Simulation summary

crystal, symmetry, system, method, remark, formation energy [eV]
Mo2CoAl9, P1, "neutral Al vacancy defect (site 1 of 5), 36-atom cell, from the pure elements", HSE06 hybrid DFT, doubtful: it includes the strain energy of another functional's geometry, 1.28